Computed values

Tc + Pb system (two neutral atoms in free space), state: lowest found, ratio: interaction energy / unscreened nuclear repulsion energy by scalar-relativistic r2SCAN (remark: not checked against measurements; r2SCAN's free Tc atom has a configuration that isn't the lowest in CCSD(T); lacks spin-orbit coupling, which matters here) => Coulomb screening function at an internuclear distance of 1.8 Å 0.000325, Coulomb screening function at an internuclear distance of 2 Å 7.76e-05, Coulomb screening function at an internuclear distance of 2.2 Å -5.26e-05, Coulomb screening function at an internuclear distance of 2.4 Å -0.000113
Se + Rb system (two neutral atoms in free space), state: lowest found, ratio: interaction energy / unscreened nuclear repulsion energy by scalar-relativistic r2SCAN (remark: not checked against measurements) => Coulomb screening function at an internuclear distance of 0.7 Å 0.0243, Coulomb screening function at an internuclear distance of 0.8 Å 0.0169, Coulomb screening function at an internuclear distance of 0.9 Å 0.0123, Coulomb screening function at an internuclear distance of 1 Å 0.00909, Coulomb screening function at an internuclear distance of 1.1 Å 0.00674, Coulomb screening function at an internuclear distance of 1.2 Å 0.00495
Ru + Xe system (two neutral atoms in free space), state: lowest found, ratio: interaction energy / unscreened nuclear repulsion energy by scalar-relativistic r2SCAN (remark: not checked against measurements) => Coulomb screening function at an internuclear distance of 0.8 Å 0.0155, Coulomb screening function at an internuclear distance of 0.9 Å 0.0111, Coulomb screening function at an internuclear distance of 1 Å 0.00800, Coulomb screening function at an internuclear distance of 1.1 Å 0.00574, Coulomb screening function at an internuclear distance of 1.2 Å 0.00412, Coulomb screening function at an internuclear distance of 1.3 Å 0.00294
C + W system (two neutral atoms in free space), state: lowest found, ratio: interaction energy / unscreened nuclear repulsion energy by scalar-relativistic r2SCAN (remark: not checked against measurements) => Coulomb screening function at an internuclear distance of 0.5 Å 0.0527, Coulomb screening function at an internuclear distance of 0.6 Å 0.0352, Coulomb screening function at an internuclear distance of 0.7 Å 0.0234
Kr + Hg system (two neutral atoms in free space), state: lowest found, ratio: interaction energy / unscreened nuclear repulsion energy by scalar-relativistic r2SCAN (remark: not checked against measurements) => Coulomb screening function at an internuclear distance of 1.4 Å 0.00164, Coulomb screening function at an internuclear distance of 1.5 Å 0.00121, Coulomb screening function at an internuclear distance of 1.6 Å 0.000897, Coulomb screening function at an internuclear distance of 1.8 Å 0.000503, Coulomb screening function at an internuclear distance of 2 Å 0.000290, Coulomb screening function at an internuclear distance of 2.2 Å 0.000169
an isolated pair of neutral Rh and W atoms, lowest electronic state found, the interaction energy over the bare nuclei's repulsion by scalar-relativistic r2SCAN (remark: not checked against measurements) => Coulomb screening function at an internuclear distance of 0.4 Å 0.0628, Coulomb screening function at an internuclear distance of 0.45 Å 0.0490, Coulomb screening function at an internuclear distance of 0.5 Å 0.0383, Coulomb screening function at an internuclear distance of 0.6 Å 0.0246, Coulomb screening function at an internuclear distance of 0.7 Å 0.0164, Coulomb screening function at an internuclear distance of 0.8 Å 0.0108
an isolated pair of neutral Br and Sb atoms, lowest electronic state found, the interaction energy over the bare nuclei's repulsion by scalar-relativistic r2SCAN (remark: not checked against measurements) => Coulomb screening function at an internuclear distance of 1.3 Å 0.00314, Coulomb screening function at an internuclear distance of 1.4 Å 0.00225, Coulomb screening function at an internuclear distance of 1.5 Å 0.00157, Coulomb screening function at an internuclear distance of 1.6 Å 0.00106, Coulomb screening function at an internuclear distance of 1.8 Å 0.000376, Coulomb screening function at an internuclear distance of 2 Å 5.29e-06
Sn + Ta system (two neutral atoms in free space), state: lowest found, ratio: interaction energy / unscreened nuclear repulsion energy by scalar-relativistic r2SCAN (remark: not checked against measurements; lacks spin-orbit coupling, which matters here) => Coulomb screening function at an internuclear distance of 1.8 Å 0.000279, Coulomb screening function at an internuclear distance of 2 Å 6.77e-05, Coulomb screening function at an internuclear distance of 2.2 Å -4.23e-05, Coulomb screening function at an internuclear distance of 2.4 Å -9.98e-05